Task: estimate the r²SCAN+rVV10 on rev-vdW-DF2 geometries result for an ordered monolayer of the thiol C11H24S (R-SH → RS* + H*, R = undecyl, H* on a surface anion) on bare (-111)-oriented monoclinic ZrO2 surface (areal density 4.51 nm⁻², 2-molecule supercell) (remark: this kind of calculation missed its lab check; such changes were mostly too negative; protons moved, so the layer isn't quite the equation's product).
Answer: work function shift relative to the uncoated surface, from the vacuum potential step in the absence of band bending -0.61 eV

Q: What does ωB97M-V//ωB97X-D3(BJ) give for the gas-phase dissociation ReO2Cl2⁺ → ReOCl2⁺ + O (remark: not checked against measurements; a ground state's spin is unsure)?
A: The energy of dissociation at 0 K is 5.58 eV.

Q: What does LAK on r²SCAN geometries give for an In atom (neighbours O at 2.07, 2.07, 2.10, 2.13 and 2.30 Å; nearest metal Zn at 2.82 Å; 2.6 Å from the defect) at an O vacancy holding one H (charge 0; as H on metal; the missing O was bonded to 2 In, 1 Ga and 1 Zn; nearest metals Zn at 2.0 Å, Ga at 2.2 Å, In at 2.6 Å, In at 2.9 Å and Ga at 3.2 Å) in low-density non-crystalline InGaZnO4 (mass density 4.75 g/cm³) (remark: a learned potential made the glass; this form is never the stable one in HSE06)?
A: The s-orbital spin population in the atom's PAW sphere is 0.011 electrons, the on-site p spin magnetisation within the PAW radius is 0.007 electrons and the d-projected spin population within the atomic PAW sphere is 0.000 electrons.

Q: What does ωB97M-V//r²SCAN+rVV10 give for the reaction Si-H* + Zr(NMe2)4 → Si-Zr(NMe2)3* + HNMe2 (ligand exchange on a hydrogen-ended surface) on Si0.5Ge0.5(100)-(2×1), with one H on each dimer atom (1.22 nm² cell) (remark: not checked against measurements; a lower path may exist; one random arrangement of the alloy)?
A: The activation energy with respect to the adsorbed reactant is 0.76 eV, the energy of the transition state above the separated reactants is -0.06 eV, the reverse reaction barrier relative to the adsorbed product state is 0.62 eV and the overall energy barrier including desorption (largest rise from any state to a later one) is 0.76 eV.

Task: estimate the DFT-PBEsol result for polar orthorhombic (Pca21) ZrO2 with Al on 3.12% of the cation sites, Ga on 3.12% of the cation sites and compensating vacancies on 1.56% of the O sites (stress-free, one quasi-random Zr30AlGaO63 cell, uniform polarization reversal with the polar and spacer layers swapping roles) (remark: the same calculation in r2SCAN+rVV10 missed its lab check; real films switch at far lower fields).
Answer: intrinsic switching field from the maximum slope of the energy path, forward 5.5 MV/cm and backward intrinsic coercive field (maximum-slope estimate from the switching path) 3.5 MV/cm

Q: What does r²SCAN+rVV10 give for bis(ethylcyclopentadienyl)ruthenium adsorbed on a full inhibitor layer of trimethoxy(propyl)silane (bound by Si(nPr)(OMe)3 + H* → SiC5H13O2* + CH4O; 2.5 per nm²) on amorphous HfO2 with 6.7 OH/nm² (1.19 nm² periodic slab model) (remark: one patch of a glass that a learned potential made)?
A: The shortest distance from the molecule's H to an inhibitor's O is 2.49 Å, the h(Ru) of the precursor above the uppermost heavy atom of the unperturbed layer is 1.7 Å and the Bader charge of the adsorbate is 0.01 e.

Q: What does B2GP-PLYP-D3(BJ)//ωB97X-D3(BJ) give for gaseous AuCl (name: gold monochloride) (remark: not checked against measurements; includes a large, rough spin-orbit shift)?
A: The vertical ionization energy is 10.39 eV and the adiabatic ionisation energy is 10.39 eV.

Q: What does PBE0-D3(BJ)/SMD//B3LYP-D4 give for Si–N bond cleavage in Si(NH2)2F-NH2 (silicon nitride cluster model) via acid hydrolysis with aqueous H3O⁺ (1 M etchant, 3 more waters treated explicitly, associative channel) (remark: this method missed its lab check)?
A: The Gibbs energy change from the separated reactants to the fifth intermediate (adduct) at 25 °C is -49.7 kJ mol⁻¹, the free energy at 25 °C of the 5th transition state, with 3 H transfers, taking the separated reactants as zero is -45.8 kJ mol⁻¹, the INT6 adduct free energy at 25 °C referenced to infinitely separated reactants is -122.0 kJ mol⁻¹, the free-energy change at 25 °C on going from the separated reactants to the sixth transition state (cleavage of the Si-N bond) is -83.0 kJ mol⁻¹ and the free energy of the product complex with respect to the isolated reactants at 25 °C is -125.4 kJ mol⁻¹.

Task: estimate the r²SCAN+rVV10//rev-vdW-DF2 result for SiF3* -> SiF2* + F* on δ-Ni2Si(100) with Ni termination, in the b < a < c setting (remark: the same calculation in rev-vdW-DF2 missed its lab check).
Answer: activation energy from the adsorbed reactant 1.05 eV

Q: What does ωB97X-D3(BJ) give for gaseous Ge(allyl)Cl3 (name: (allyl)trichlorogermane)?
A: The Ge partial atomic charge (Hirshfeld) is 0.43 e, the Hirshfeld partial charge on the allyl moiety is -0.02 e and the Hirshfeld charge q(Cl) per atom is -0.13 e.

Q: What does RPBE give for diffusion of the Al vacancy along the metastable form of the coincidence interface of Al-terminated θ-CuAl2(001) with Ta-terminated WC-type TaN(0001) (3:15 heterointerface supercell, azimuthal angle 15°, misfit strain of 0.1% and -3.7% accommodated in TaN) (remark: the same calculation in r2SCAN missed its lab check; an idealized interface; may depend on the cell's width; the clean interface may be only metastable)?
A: The E_seg relative to the same defect in bulk CuAl2 (negative = bound) is -0.97 eV.

Q: What does ωB97M-V//r²SCAN+rVV10 give for gaseous AlF2(C2H5) (remark: only r2SCAN+rVV10 has a lab check's verdict)?
A: The ΔE_dim per dimer, negative when the dimer is bound is -2.04 eV.

Q: What does rev-vdW-DF2 on r²SCAN+rVV10 geometries give for one NO molecule in a-SiC:H (42 at.% H, Si40C44H60) (bottleneck site of one supercell, within a ring formed by 9 Si and 9 C atoms, centred 1.74 Å from the closest atom of the undistorted network, shortest contact O···H = 1.89 Å) (remark: not checked against measurements; the glass is a bond-switching model; the search can miss sites where the gas takes an electron or reacts; for the intact gas, which may also react with the glass; the gas is partly an ion, which semilocal DFT favours; the barrier is only a lower bound for its path; a lower path may be missing)?
A: The overall permeation barrier along the optimal minimum-energy path (MEP) through the glass, referenced to the isolated gas species is 1.24 eV and the migration energy Em (deepest site to the peak of the lowest-barrier path across the glass) is 1.47 eV.

Q: What does ωB97M-V//ωB97X-D3(BJ) give for gaseous Ge(OH)(acac) (name: (acetylacetonato)(hydroxo)germanium) (remark: not checked against measurements)?
A: The vertical ionization energy is 8.83 eV, the adiabatic ionisation energy is 8.05 eV, the VEA is 0.02 eV, the EA (adiabatic) is 0.60 eV and the negative-ion vertical detachment energy is 1.03 eV.

Q: What does PBE0-D3(BJ) give for the gas-phase reaction GaH2(NCO) → GaH2 + NCO (remark: not checked against measurements)?
A: The BDE at 298 K is 437.2 kJ mol⁻¹ and the molar reaction entropy Δ_rS_m at 298 K and 1 bar is 146 J/(mol K).

Q: What does r²SCAN+rVV10 give for the reaction Si-N + HF → Si-F + H-N of one molecule with one Si-N bond in amorphous hydrogenated silicon-rich nitride (SiN:H) with 13 atomic percent hydrogen (simulation cell Si52N56H16) (at one 1.79 Å bond picked for a low product, with the attacked Si bonded to 3 N and 1 Si, and the leaving N to 3 Si at angles of 111° and 128° to the bond, before the molecule comes) (remark: the glass is a bond-switching model)?
A: The q_Bader(attacked Si) is 1.93 e and the Bader charge on the leaving N atom is -2.28 e.

Q: What does a mean-field microkinetic model on r²SCAN+rVV10//rev-vdW-DF2 (worse than guessing on published processes) give for thermal ALD of Mo on Mo(110) from MoF6, then Zn(C2H5)2 (doses: 10 Pa for 2 s then 100 Pa for 10 s, with 5 s purges) (remark: this model missed its lab check; no growth of Mo, with solid C favoured; that may be false, as this functional puts deposition too far uphill; not yet steady; the outcome rests on a by-product's vapour pressure, which is very unsure)?
A: The net areal density of Mo atoms added per cycle at 200 °C is 0.00 atoms/nm².

Task: estimate the transition-state theory on ωB97M-V//PBE0-D3(BJ) result for the gas-phase reaction SnH3(NHMe) → SnH2 + MeNH2 (remark: not checked against measurements).
Answer: log10[k∞(200 °C)/s⁻¹] -9.0, log10[k∞(300 °C)/s⁻¹] -5.1 and log10[k∞(400 °C)/s⁻¹] -2.4

Q: What does RPBE//rev-vdW-DF2 give for TiCp2 adsorbed on Si-terminated C54-TiSi2(111) (remark: the same calculation in rev-vdW-DF2 missed its lab check)?
A: The formation energy w.r.t. Ti(s) + CH4(g) + H2(g) is 11.56 eV.

Task: estimate the r²SCAN+rVV10 result for β-Si3N4(0001) (6.0 OH/nm², 6.0 NH/nm²) after Cl substitution of 6.0 OH/nm² (in-plane supercell area: 1.50 nm2) (remark: the starting surface has a lower form).
Answer: avg. Bader partial charge, added Cl on 1 Si -0.79 e and average Cl–Si distance for added Cl with 1 bonded Si neighbours 2.068 Å

Task: estimate the r²SCAN+rVV10 result for a shorted FeCAP made of (001)-oriented Pca21 Hf0.5Zr0.5O2 and (111)-oriented, nitrogen-terminated NbN electrodes (8 cation planes thick, ordered alloy, rock-salt NbN strained to fit the film, abrupt single-domain model, polarization counted from cubic fluorite, at the interface that the polarization points away from) (remark: not checked against measurements; an electrode reconstructed; the film reconstructed here).
Answer: O(film)–Nb(electrode) contacts per unit interface area 7.6 per nm², d_min(O_film–Nb_electrode) 1.99 Å, average O–Nb contact length (O in the film, Nb in the electrode) 2.10 Å, Zr(film)–Nb(electrode) contacts per unit interface area 6.3 per nm², d_min(Zr_film–Nb_electrode) 3.18 Å and average Zr–Nb contact length (Zr in the film, Nb in the electrode) 3.65 Å

Q: What does r²SCAN+rVV10 give for the reaction Zr-O + H2O → Zr-OH + H-O of one molecule with one Zr-O bond in amorphous phase of Zr2Al2O7 (attack at Zr in 7-fold O coordination, breaking a typical 2.38 Å bond to O, which has 1 Al and 3 Zr nearest neighbors and bond angles of 87°, 90° and 129° with that bond) (remark: this method missed its lab check on reaction energies; a learned potential made the glass; other bonds change too; the search is unsure in glasses with a metal; the molecule splits at another bond first; the attacked bond doesn't fully break)?
A: The ΔEr with respect to the isolated gas molecule and the empty glass host (exothermic if < 0) is 1.32 eV.

Q: What does HSE06 on r²SCAN geometries give for an O atom (neighbours Ga at 1.87 Å (which has 4 O), In at 2.11 Å (5 O), In at 2.22 Å (6 O), In at 2.58 Å (4 O); 2.07 Å from the defect) at an O vacancy (charge 0; the missing O was bonded to 3 In and 1 Ga; nearest metals In at 1.3 Å, Ga at 2.0 Å, In at 2.4 Å, In at 2.5 Å and Zn at 3.1 Å) in amorphous In-Ga-Zn-O (In:Ga:Zn = 1:2:1) (remark: such values missed their lab check; a learned potential made the glass)?
A: The C_Q(¹⁷O) is 4.70 MHz and the quadrupolar asymmetry is 0.36.

Q: What does hybrid DFT (HSE06) give for the carbon vacancy in 4H-carborundum (4H polytype, charge +1, spin 1/2, on the quasi-cubic site of C, about Cs symmetry, nucleus: C with 4 Si at 1.85 to 1.90 Å, 1.85 Å from the atom with the most spin, mean of 2 alike)?
A: The ¹³C isotropic hyperfine parameter a_iso is 22.4 MHz, the axial component b of the carbon-13 hyperfine tensor (A∥ = a + 2b) is 3.21 MHz, the net unpaired spin inside the atomic Voronoi polyhedron is 0.034 electrons, the s-orbital spin population in the atom's PAW sphere is 0.004 electrons and the spin-up minus spin-down p occupation in the atom's PAW sphere is 0.015 electrons.